Computed values

TaMoS₃Se (space group P3m1), neutral vacant S site (site 3 of 3), 24-atom cell, from the pure elements
functional: r2SCAN+rVV10
remark: doubtful: it includes the strain energy of another functional's geometry
E_form: 3.03 eV